{"compound": "PuAc3Rb3S8", "space_group": "R-3m", "method": "r2SCAN+rVV10", "Vzz at the Rb nucleus [×10²¹ V/m²]": -4.13, "ηQ(Rb)": 0.14, "Rb NQCC (absolute value) [MHz]": 13.3, "highest-frequency Rb NQR line [MHz]": 6.69, "Vzz at the Ac nucleus [×10²¹ V/m²]": 21.9, "ηQ(Ac)": 0.32}
{"compound": "C7H14BiNO2S2", "space_group": "P21", "method": "r2SCAN+rVV10", "Vzz at the N nucleus [×10²¹ V/m²]": -7.68, "ηQ(N)": 0.08, "N NQCC (absolute value) [MHz]": 3.80, "highest-frequency N NQR line [MHz]": 2.92, "Vzz at the Bi nucleus [×10²¹ V/m²]": 58.1, "ηQ(Bi)": 0.65}
{"compound": "Cu3CoO6H6Cl2", "space_group": "C2/m", "method": "r2SCAN+U", "Vzz at the Co nucleus [×10²¹ V/m²]": -9.72, "ηQ(Co)": 0.92, "Co NQCC (absolute value) [MHz]": 98.7, "highest-frequency Co NQR line [MHz]": 19.2, "Vzz at the Cl nucleus [×10²¹ V/m²]": 2.66, "ηQ(Cl)": 0.08}
{"compound": "ReTl2Cl5F", "space_group": "I4mm", "method": "r2SCAN+rVV10", "Vzz at the F nucleus [×10²¹ V/m²]": 10.7, "ηQ(F)": 0.00}